DFT results

Formula, Case, Theory, Remark, Result
extra O atom at an interstitial site near the amorphous ZrO₂/amorphous Al₂O₃ interface, "4.9 Å into the amorphous Al2O3 from interface 1, bonded to 2 Al + 1 O at charge +2, bonded to 4 Al at charge -2", r²SCAN, one site in one model; a metastable level in HSE06; includes a wider rearrangement of the stack; not converged with the cell's size; the same calculation in HSE06 missed its lab check, (0/-1) charge transition level above the VBM of amorphous ZrO₂ 1.25 eV; (-1/-2) charge transition level above the VBM of amorphous ZrO₂ 1.11 eV
an O vacancy with added 2 H near the interface of amorphous ZrO2 on amorphous SiO2, 1.2 Å into the amorphous ZrO2 from interface 1, r²SCAN, one site in one model; a metastable level in HSE06; the same calculation in HSE06 missed its lab check, (+2/+1) charge transition level above the VBM of amorphous ZrO₂ 3.57 eV; (+1/0) charge transition level above the VBM of amorphous ZrO₂ 1.88 eV